Computed values

* Cu₂ZnIn₂SeS₄ (Cm, no. 8): SG4 (remark: doubtful: it includes the strain energy of another functional's geometry) mixing energy relative to Cu₂ZnIn₂Se₅ and Cu₂ZnIn₂S₅ in the Cm structure 5.657 meV per atom